| Crystal | Symmetry | Case | Method | Calculated band-gap energy [eV] |
|---|---|---|---|---|
| Ge$_3$N$_4$ | I$\bar{4}$3d | - | LDA | 1.98 |
| ScAlN2 | R3m | - | HSE06 | 4.21 |
| Rb$_4$Ca$_3$CdCl$_{12}$ | Im$\bar{3}$m | +1.5% uniaxial strain along [001] | HSE06@PBE | 6.11 |
| Sc$_2$GaAl$_3$N$_6$ | Cm | - | r2SCAN+rVV10 | 3.64 |
| GeSb$_2$Se$_4$ | R3m | - | LDA | 0.24 |
| SnZn$_3$Hf$_4$O$_{12}$ | Im$\bar{3}$ | +1.6% uniaxial strain along [110] | LDA | 3.50 |
| RbLaCuO$_3$ | Imm2 | at 4 GPa | PW91 | 0.00 |
| In$_6$Ga$_2$Te$_3$Se$_5$ | Pm | +2% biaxial strain in the (001) plane, other dimensions held | r2SCAN+D3(BJ) | 0.36 |